Simulation summary

r²SCAN run on Ta3AuN (space group Cmcm) finished: density of states at the Fermi level with spin-orbit coupling = 0.44 per eV per atom
r²SCAN run on LaIrPtP2 (space group P4/nmm, no. 129) finished: CIELAB lightness L* = 68, a* coordinate in CIELAB color space = 1, b* coordinate in CIELAB colour space = 2, colour coordinate C* (CIELAB) = 2
r²SCAN run on MoPt2 (space group I4/mmm, no. 139) finished: Drude plasma energy ħΩ_p = 6.86 eV, root-mean-square Fermi velocity = 6.47 ×10⁵ m/s, ρ0 × λ = 7.36 ×10⁻¹⁶ Ω m², smallest principal plasma frequency = 4.78 eV, largest principal plasma frequency = 7.69 eV, resistivity × MFP along the best axis = 5.93 ×10⁻¹⁶ Ω m²
r²SCAN+rVV10 run on Cs5S2I (space group I4/mcm) finished: electric field gradient Vzz at S = 1.79 ×10²¹ V/m², asymmetry parameter of the electric field gradient at S = 0.72, S NQCC (absolute value) = 3.00 MHz, max. NQR freq. (S) = 1.62 MHz, electric field gradient Vzz at I = -4.55 ×10²¹ V/m², asymmetry parameter of the electric field gradient at I = 0.00
r²SCAN run on BaAg2O2 (space group I41/amd) finished: C11 = 84.7 GPa, C12 = 33.8 GPa, C13 = 63.8 GPa, C33 = 173 GPa, C44 = 18.1 GPa, C66 = 15.4 GPa
r²SCAN run on MgTi4Ru5 (space group P4/mmm, no. 123) finished: average interband contribution to Im(ε) in the 800–2500 nm range = 16
r²SCAN run on Nb4Ga2N (space group Pbam) finished: avg. Bader vol. (Nb) = 15.9 Å³, avg. Bader vol. (Ga) = 18.1 Å³, avg. Bader vol. (N) = 10.1 Å³
r²SCAN run on La2ScAl (space group P21/m, no. 11) finished: density of states at the Fermi level = 1.11 per eV per atom
r²SCAN+U shifted to the HSE06 gap run on CrTa2O6 (space group P21/c) finished: refractive index n along [010] at λ = 589 nm = 0.99, index of refraction for a-polarized light (589 nm) = 1.06, n(589 nm, E ⊥ ab) = 2.68
r²SCAN+rVV10 run on TaWTe4 (space group Pmn21, no. 31) finished: avg. Bader vol. (Ta) = 15.0 Å³, avg. Bader vol. (W) = 17.0 Å³, avg. Bader vol. (Te) = 31.2 Å³
r²SCAN run on MgCuAu4Zn2 (space group R-3m, no. 166) finished: C11 = 190 GPa, C12 = 108 GPa, C13 = 85.7 GPa, C33 = 204 GPa, C44 = 20.1 GPa, C14 = -22.5 GPa
r²SCAN+U run on Ba4CuIr2O9 (space group P1, no. 1) finished: minimum iridium–oxygen bond distance d_min = 1.94 Å, minimum copper–oxygen bond distance d_min = 2.00 Å, minimum barium–oxygen bond distance d_min = 2.53 Å
r²SCAN run on Np3PuO8 (space group Pm-3m, no. 221) finished: electron DOS mass mde = 4.4 mₑ, effective density of states for electrons at T = 300 K = 2.4e+20 cm⁻³, splitting between the lowest CB and the next like-spin CB = 0.04 eV, exchange splitting between the conduction band minima of the two spin channels = 0.63 eV, hole effective mass = 2.4 mₑ, hole density-of-states effective mass = 1.6 mₑ
r²SCAN+rVV10 run on Rb2SrU2S7 (space group I4/mmm, no. 139) finished: avg. Bader vol. (Rb) = 29.9 Å³, avg. Bader vol. (Sr) = 21.6 Å³, avg. Bader vol. (U) = 18.0 Å³, avg. Bader vol. (S) = 33.3 Å³
r²SCAN run on ordered Hf0.75Zr0.25Pd3 (space group P4/mmm, no. 123) finished: Drude plasma energy ħΩ_p = 2.43 eV, root-mean-square Fermi velocity = 4.51 ×10⁵ m/s, ρ0 × λ = 52.1 ×10⁻¹⁶ Ω m², smallest principal plasma frequency = 2.17 eV, largest principal plasma frequency = 2.55 eV, resistivity × MFP along the best axis = 45.8 ×10⁻¹⁶ Ω m²
r²SCAN + SOC run on Bi2Se3 (space group P21/m, no. 11) finished: hole-band spin splitting = 0.00 meV, VB spin-splitting coefficient α = 0.00 eV Å, spin splitting of the conduction band = 0.00 meV, conduction-band spin-splitting coefficient α = 0.00 eV Å